Calculated properties

Within SOGGA, niobium-site tantalum in Nb2Mn3Ge (space group P6_3/mmc) (1 out of 12) (remark: doubtful: it includes the strain energy of another functional's geometry) is found to have a substitution energy of -0.13 eV.
Within r²SCAN, the (11-20) KBiSeTe surface (space group R3m) (film 10.9 angstroms in thickness) is found to have a γ_surf of 0.39 J m⁻².